DFT results

Task: estimate the SevenNet-l3i5 (machine-learned potential) result for Cu4 La3 Lu1 O4 (space group I4mm) (remark: without LO-TO splitting).
Answer: ω_max(Γ) 562 cm⁻¹

Task: estimate the AM05 result for ordered Ge0.5Si3.5C (space group R3m) (ε_biax = -3% in the (0001) plane).
Answer: theoretical band-gap energy 0.00 eV

Q: What does HSE06 give for MgGa2Se4 (space group P-42m)?
A: The heat of formation is -0.91 eV per atom.

Q: What does HSE06 give for I4 K2 Na1 Tl1 (space group P2/m)?
A: The theoretical Eg (direct) is 4.237 eV.